Simulation summary

compound  symmetry  method  remark  mixing enthalpy with respect to P4/nmm HfInN2 and P4/nmm ZrInN2 [meV/atom]
HfZrIn2N4  Imma  vdW-DF2  doubtful: it includes the strain energy of another functional's geometry  -1.372